{"formula": "tetragonal Al2ZnTa", "sg": "I-4m2, No. 119", "xc": "r2SCAN+rVV10", "volume [Å^3/atom]": 15.4}
{"formula": "tetragonal SnZn2PtBa", "sg": "I4mm, No. 107", "xc": "BLYP", "volume [Å^3/atom]": 25.8}